Simulation summary

According to HSE06 hybrid DFT, Sr3Fe2MoO9 (C2/m) has a computed least direct gap of 2.32 eV.
At the r²SCAN+rVV10 level, C₂₆H₃₂Cd₂N₆O₁₂ (P1̄, #2) shows a field gradient Vzz (Cd) of -6.87 ×10²¹ V/m² and a field gradient's asymmetry (Cd) of 0.09.